Compound & Functional & Remark & lg(k_rev/s⁻¹) at 300 °C, site-normalised, unit coverages \\
\hline
loss of one H atom from adsorbed MoHI3 to the Mo(110) surface, leaving MoI3* and H* & harmonic transition-state theory on RPBE//rev-vdW-DF2 & a bond is so stretched that an adsorbate may be little more than its pieces & 9.5 \\